## Ga3InSb5Ti (R3m), on the lattice of InGa3AlSb5
HSE06 results
remark: doubtful: the run may have ended in a false, metastable or unconverged electronic or spin state
calculated bandgap energy: 0.0 eV

## ordered Sn0.5Ge0.5O2 (I-4m2), +1% biaxial strain in the (001) plane
HSE06 results
calculated bandgap energy: 3.1 eV